| Compound | Symmetry | experiment | Functional | Remark | Result |
|---|---|---|---|---|---|
| Ga$_2$Mg$_4$Y$_3$ | P$\bar{6}$2m, no. 189 | - | r2SCAN | - | net magnetization 0.00 μ_B/atom |
| CsLuO$_2$ | P6$_3$/mmc, no. 194 | CsLuO2 (phase not stated): density 7.8 g/cm³ | HSE06 | - | computed minimum direct energy gap 4.44 eV; crystal density 7.97 g/cc; energy above the convex hull of competing phases 12 meV per atom |
| CeNiCl6 | R-3 | - | r2SCAN+U | - | B$_0$ 22 GPa |
| NbSn13 | P4/m | - | r2SCAN | the magnetic order is undecided | highest magnetic moment on any atom 0.27 μ_B; magnetization 0.01 T; unsigned degree of spin polarisation at E$_F$ 1 %; energetic preference for ferromagnetism over the lowest-lying alternative ordering 1 meV per magnetic atom |